First-principles data

With PBEsol, we obtain for a neutral Ni_Hf center in Ni2Rh3Hf3B [P-62m, No. 189] (27-atom cell, μ_i = μ_i(pure element)) an E_form of 2.2 eV.
With PET-OMat-S (machine-learned potential), we obtain for a neutral Si_Pd center in PdTi2Si2 [P4/mbm, No. 127] (30-atom cell, μ_i = μ_i(pure element)) an E_form of 1.8 eV.
With LDA, we obtain for a neutral Va_As center (site 6 of 8) in ordered In0.375Ga0.625As [R3m, No. 160] (48-atom cell, μ_i = μ_i(pure element)) (remark: doubtful: it includes the strain energy of another functional's geometry) an E_form of 3.3 eV.
With PBEsol, we obtain for a neutral Al_Nb center (site 3 of 3) in Al2CrNb3C2 [P3m1, No. 156] (32-atom cell, μ_i = μ_i(pure element)) an E_form of 1.6 eV.
With optB88-vdW, we obtain for a neutral Ge_Mo center (next to 2 V) in Mo5VGe2 [P-4m2, No. 115] (32-atom cell, μ_i = μ_i(pure element)) (remark: doubtful: it includes the strain energy of another functional's geometry) an E_form of 1.9 eV.
With optB88-vdW, we obtain for a neutral Hf vacancy (site 2 of 2) in Hf2Zr2NbS10 [P3m1] (45-atom cell, from the pure elements) (remark: doubtful: it includes the strain energy of another functional's geometry) an E_form of 7.7 eV.
Calculations on a neutral Va_Ge center (8-fold site) in Hf5Ge4 [P63/mcm, No. 193] (Ge-rich case, periodic cell with 36 atoms) with TPSS (remark: doubtful: it includes the strain energy of another functional's geometry) yield an E_form of 1.2 eV.
Calculations on a neutral Va_Nb center in Mo2W3Nb2 [R-3m, No. 166] (28-atom cell, μ_i = μ_i(pure element)) with PBEsol yield an E_form of 4.0 eV.
With r²SCAN, we obtain for a neutral Cd_Pb center in CdPb2SeTe2 [P-3m1, No. 164] (24-atom cell, μ_i = μ_i(pure element)) an E_form of 0.3 eV.
With r2SCAN+D3(BJ), we obtain for a neutral Ar_i center in 2H-WS2 [P63/mmc, No. 194] (W-rich case, periodic cell with 24 atoms) an E_form of 3.5 eV.
With r²SCAN, we obtain for a neutral Cu_i center in CuBaAs [P63/mmc, No. 194] (24-atom cell, μ_i = μ_i(pure element)) an E_form of 2.3 eV.
With MACE-MPA-0 (machine-learned potential), we obtain for a neutral H vacancy in BaMgAsH [P4/nmm] (32-atom cell, from the pure elements) an E_form of 0.8 eV.
With r2SCAN+SOC, we obtain for a neutral C vacancy (next to 6 Hf) in Hf3TiC2N2 [P4/mmm] (32-atom cell, from the pure elements) an E_form of 2.2 eV.
With LDA, we obtain for a neutral H interstitial in Zr3Ni4Ge2Si2 [C2/m] (33-atom cell, from the pure elements) (remark: doubtful: it includes the strain energy of another functional's geometry) an E_form of 0.1 eV.
Calculations on a neutral Ag_i center in InSn2AgTe4 [P2/m, No. 10] (32-atom cell, μ_i = μ_i(pure element)) with r2SCAN+SOC (remark: doubtful: it includes the strain energy of another functional's geometry) yield an E_form of 1.1 eV.
Calculations on a neutral La-on-Y antisite in LaYSbO2 [I4mm] (25-atom cell, from the pure elements) with PBEsol yield an E_form of 0.1 eV.
With PET-OMat-S (machine-learned potential), we obtain for a neutral Zr interstitial in Sc4ZrO [P-1] (36-atom cell, from the pure elements) an E_form of 2.5 eV.
Calculations on a neutral O_i center in NaHCN2 [Pbcm, No. 57] (40-atom cell, μ_i = μ_i(pure element)) with r2SCAN+rVV10 yield an E_form of 0.2 eV.
With PBEsol, we obtain for a neutral H interstitial in Zr3NbC4 [Cmmm] (32-atom cell, from the pure elements) an E_form of 0.9 eV.
With MACE-MPA-0 (machine-learned potential), we obtain for a neutral Si vacancy (site 3 of 4) in Ge2Si5C [Amm2] (32-atom cell, from the pure elements) an E_form of 1.2 eV.
With PBEsol, we obtain for a neutral Ga vacancy (site 4 of 4) in Ga8P7As [R3] (32-atom cell, from the pure elements) an E_form of 2.6 eV.
With r2SCAN+SOC, we obtain for a neutral Va_Sb center (5-fold site) in Pd4MgSr2Sb3 [P-4m2, No. 115] (30-atom cell, μ_i = μ_i(pure element)) (remark: doubtful: it includes the strain energy of another functional's geometry) an E_form of 2.8 eV.
Calculations on a neutral Va_Mo center in MoSeTe [P63mc, No. 186] (24-atom cell, μ_i = μ_i(pure element)) with r2SCAN+rVV10 yield an E_form of 4.0 eV.
Calculations on a neutral Va_Al center in AlTi2C [R-3m, No. 166] (28-atom cell, μ_i = μ_i(pure element)) with PBEsol yield an E_form of 2.3 eV.
With r²SCAN, we obtain for a neutral Bi-on-S antisite (site 2 of 3) in Bi3AsS3 [P21/m] (28-atom cell, from the pure elements) an E_form of 1.9 eV.
Calculations on a neutral In vacancy in rock-salt InAs [Fm-3m] (32-atom cell, As-rich) with r²SCAN (remark: doubtful) yield an E_form of 1.4 eV.
With HSE06, we obtain for a neutral Va_Na center in ordered Na0.5Li0.5BeP [P-3m1, No. 164] (54-atom cell, μ_i = μ_i(pure element)) (remark: doubtful: it includes the strain energy of another functional's geometry) an E_form of 2.6 eV.
Calculations on a neutral Ca interstitial in SrCa2Zn2Si2 [R-3m] (28-atom cell, from the pure elements) with PBEsol yield an E_form of 1.7 eV.
With PBEsol, we obtain for a neutral Va_C center (site 1 of 3) in Ti3Nb2C5 [R-3m, No. 166] (40-atom cell, μ_i = μ_i(pure element)) an E_form of 0.8 eV.
Calculations on a neutral Va_La center (14-fold site) in Ir4La3P4 [Immm, No. 71] (33-atom cell, μ_i = μ_i(pure element)) with HSE06 (remark: doubtful: it includes the strain energy of another functional's geometry) yield an E_form of 5.3 eV.
With mBEEF, we obtain for a neutral Va_Ni center (11-fold site) in Ni5As2 [C2/c, No. 15] (Ni-rich case, periodic cell with 28 atoms) (remark: doubtful: it includes the strain energy of another functional's geometry) an E_form of 0.2 eV.
Calculations on a neutral Va_Se center (site 2 of 3) in Tl2SiSe3 [P-1, No. 2] (36-atom cell, μ_i = μ_i(pure element)) with MACE-MPA-0 (machine-learned potential) yield an E_form of 1.8 eV.